Simulation summary

According to HISS, a regular Si-Si bond with added NH near the interface of nitrided SiO2 on Si(001) (1.2 Å into the Si from interface 1) (remark: one site in one model; one charge is only metastable; a lower structure may be missing; the same calculation in HSE06 missed its lab check) has a transition level above valence band of Si (0/-1) of 4.10 eV and a transition level above valence band of Si (0/-2) of 2.71 eV.